Calculated properties

a-InGaZnO4 obtained at a quenching rate of 270 K ps⁻¹, Zn atom (bonded to 3 O; to 4 O without the defect; 3.97 Å from the defect) at interstitial H (charge -1; as a hydroxyl; nearest metals Zn at 2.5 Å, Ga at 2.8 Å, In at 2.9 Å, Zn at 3.0 Å and Ga at 3.1 Å) / r2SCAN (remark: not checked against measurements; a learned potential made the glass; metals trap two of the electrons, and in HSE06 such forms are almost never as stable as charge +1; includes a lasting rearrangement of the glass; without the cell's charged background, about 0.2 eV higher per unit of positive charge; with the core hole its sign may differ) / Zn 1s binding energy shift in the initial-state approximation, relative to the Zn mean in the pristine film: 0.83 eV / Zn 1s BE shift (initial state only, same atom, defective minus pristine): 0.76 eV